| Compound | Symmetry | System | Functional | Result | expt. |
|---|---|---|---|---|---|
| In3O4 | Fd-3m | - | r²SCAN | density ρ 6.82 g/cm³; energy above the lowest-energy combination of other phases 117 meV/atom; cohesive energy per atom 4.30 eV atom⁻¹; electronic density of states at the Fermi level N(EF) 0.19 per eV per atom | - |
| MnPdF6 | R-3 | - | r2SCAN+U | density ρ 4.62 g/cm³; energy above the lowest-energy combination of other phases -2 meV/atom | - |
| Nb5B3 | Pnma | - | r²SCAN | density ρ 7.87 g/cm³; energy above the lowest-energy combination of other phases 35 meV/atom; cohesive energy per atom 6.98 eV atom⁻¹; electronic density of states at the Fermi level N(EF) 0.34 per eV per atom | - |
| Co3Se4 | P-31m | - | r²SCAN | density ρ 6.94 g/cm³; energy above the lowest-energy combination of other phases 42 meV/atom; cohesive energy per atom 3.77 eV atom⁻¹; electronic density of states at the Fermi level N(EF) 0.23 per eV per atom | Co3Se4 (bornhardtite, Fd-3m): density 6.17 g/cm³ |
| Ag2HfIrO5 | P2_1 | - | r²SCAN | density ρ 9.60 g/cm³; energy above the lowest-energy combination of other phases 54 meV/atom; cohesive energy per atom 5.29 eV atom⁻¹; electronic density of states at the Fermi level N(EF) 0.14 per eV per atom | - |
| LaCu3O2(CO3) | Pcca | - | r2SCAN+rVV10 | density ρ 5.25 g/cm³; energy above the lowest-energy combination of other phases 90 meV/atom; cohesive energy per atom 5.49 eV atom⁻¹ | - |
| Ni2InSb3 | Imm2 | - | r2SCAN+rVV10 | density ρ 7.33 g/cm³; energy above the lowest-energy combination of other phases 63 meV/atom; cohesive energy per atom 3.66 eV atom⁻¹; electronic density of states at the Fermi level N(EF) 0.44 per eV per atom | - |
| HfGeAs2 | Pmm2 | - | r2SCAN+rVV10 | density ρ 8.66 g/cm³; energy above the lowest-energy combination of other phases 113 meV/atom; cohesive energy per atom 4.76 eV atom⁻¹; electronic density of states at the Fermi level N(EF) 0.16 per eV per atom | - |
| CsClO4 | P4/nbm | - | r²SCAN | density ρ 3.29 g/cm³; energy above the lowest-energy combination of other phases 48 meV/atom; cohesive energy per atom 2.94 eV atom⁻¹ | CsClO4 (orthorhombic, Pnma): density 3.327 g/cm³ (277 K) |
| Co2In2Si3 | P-3m1 | - | r²SCAN | density ρ 6.35 g/cm³; energy above the lowest-energy combination of other phases 59 meV/atom; cohesive energy per atom 4.29 eV atom⁻¹; electronic density of states at the Fermi level N(EF) 0.35 per eV per atom | - |
| Ti3Nb3CdGa | R3 | - | r2SCAN+rVV10 | density ρ 7.30 g/cm³; energy above the lowest-energy combination of other phases 100 meV/atom; cohesive energy per atom 5.04 eV atom⁻¹; electronic density of states at the Fermi level N(EF) 1.18 per eV per atom | - |
| ZnSi2Bi2 | P3 | - | r2SCAN+rVV10 | density ρ 6.96 g/cm³; energy above the lowest-energy combination of other phases 78 meV/atom; cohesive energy per atom 3.20 eV atom⁻¹; electronic density of states at the Fermi level N(EF) 0.16 per eV per atom | - |
| GeSe2 | P2_1/c | - | r2SCAN+rVV10 | density ρ 4.63 g/cm³; cohesive energy per atom 3.45 eV atom⁻¹ | GeSe2 (amorphous): density 4.22 g/cm³; GeSe2 (phase not stated): cohesive energy 3.14 eV per atom (heats of formation) |
| NiP2O6 | C2/c | - | r2SCAN+U | density ρ 3.46 g/cm³; energy above the lowest-energy combination of other phases -40 meV/atom | - |
| Sr5C2Te | P-6m2 | - | r²SCAN | density ρ 2.92 g/cm³; energy above the lowest-energy combination of other phases 223 meV/atom; cohesive energy per atom 3.67 eV atom⁻¹; electronic density of states at the Fermi level N(EF) 0.46 per eV per atom | - |
| SnMo2O5 | P2_1/c | - | r2SCAN+rVV10 | density ρ 6.25 g/cm³; energy above the lowest-energy combination of other phases 19 meV/atom; cohesive energy per atom 5.68 eV atom⁻¹; electronic density of states at the Fermi level N(EF) 0.13 per eV per atom | - |
| Y2Zn2TaN5 | Cm | - | r²SCAN | density ρ 7.09 g/cm³; energy above the lowest-energy combination of other phases 62 meV/atom; cohesive energy per atom 5.44 eV atom⁻¹ | - |
| Cu5MoO4 | P-1 | - | r²SCAN | density ρ 6.89 g/cm³; cohesive energy per atom 4.60 eV atom⁻¹; electronic density of states at the Fermi level N(EF) 0.179 per eV per atom | - |
| LaTiSbS6 | P-1 | - | r2SCAN+rVV10 | density ρ 4.12 g/cm³; energy above the lowest-energy combination of other phases 111 meV/atom; cohesive energy per atom 4.59 eV atom⁻¹; electronic density of states at the Fermi level N(EF) 0.04 per eV per atom | - |
| GaTcO4 | I4_1md | - | r²SCAN | density ρ 6.15 g/cm³; energy above the lowest-energy combination of other phases 27 meV/atom; cohesive energy per atom 5.14 eV atom⁻¹; electronic density of states at the Fermi level N(EF) 0.13 per eV per atom | - |
| Cs5Ag5ZnAs4 | P2/m | - | r2SCAN+rVV10 | density ρ 5.04 g/cm³; energy above the lowest-energy combination of other phases 39 meV/atom; cohesive energy per atom 2.64 eV atom⁻¹ | - |
| V3Fe3Sn4 | Cm | - | r²SCAN | density ρ 7.41 g/cm³; energy above the lowest-energy combination of other phases 95 meV/atom; cohesive energy per atom 4.11 eV atom⁻¹; electronic density of states at the Fermi level N(EF) 0.49 per eV per atom | - |
| LaYIrO5 | C2/m | - | r²SCAN | density ρ 7.19 g/cm³; energy above the lowest-energy combination of other phases 57 meV/atom; cohesive energy per atom 6.37 eV atom⁻¹; electronic density of states at the Fermi level N(EF) 0.07 per eV per atom | - |
| CsTaTe3 | P6_3mc | - | HSEsol | density ρ 6.54 g/cm³; energy above the lowest-energy combination of other phases 16 meV/atom | - |
| LaMoN3 | R-3 | - | r²SCAN | density ρ 6.63 g/cm³; energy above the lowest-energy combination of other phases 187 meV/atom; cohesive energy per atom 5.70 eV atom⁻¹ | - |
| Mg3VNiCu | F-43m | - | r²SCAN | density ρ 4.20 g/cm³; energy above the lowest-energy combination of other phases 73 meV/atom; cohesive energy per atom 3.11 eV atom⁻¹; electronic density of states at the Fermi level N(EF) 0.34 per eV per atom | - |
| Cu2Co3O5 | P3m1 | - | r²SCAN | density ρ 6.34 g/cm³; energy above the lowest-energy combination of other phases 67 meV/atom; cohesive energy per atom 4.69 eV atom⁻¹ | - |
| La2CuMnAsO2Te | P4/nmm | - | r²SCAN | density ρ 6.59 g/cm³; cohesive energy per atom 5.37 eV atom⁻¹ | - |
| Bi4Sn2Te9 | P-3m1 | spin-unpolarized | r2SCAN+rVV10 | density ρ 7.24 g/cm³; cohesive energy per atom 2.90 eV atom⁻¹; electronic density of states at the Fermi level N(EF) 0.19 per eV per atom | - |
| Pd5Ge | C2/m | - | r²SCAN | density ρ 11.20 g/cm³; energy above the lowest-energy combination of other phases -14 meV/atom; cohesive energy per atom 4.37 eV atom⁻¹; electronic density of states at the Fermi level N(EF) 0.48 per eV per atom | - |
| WFeP | P-62m | - | r²SCAN | density ρ 12.36 g/cm³; cohesive energy per atom 5.60 eV atom⁻¹; electronic density of states at the Fermi level N(EF) 0.682 per eV per atom | - |
| TiRu2P3 | P2_1/m | - | r2SCAN+rVV10 | density ρ 6.75 g/cm³; energy above the lowest-energy combination of other phases 123 meV/atom; cohesive energy per atom 5.61 eV atom⁻¹; electronic density of states at the Fermi level N(EF) 0.62 per eV per atom | - |